trigonal Hf₂CuAl in No. 156, keeping the Ti₂CuAl lattice by PBE -> average nearest-neighbor distance 2.622 Å, mean Hf-site bond distance (CN = 12) 2.882 Å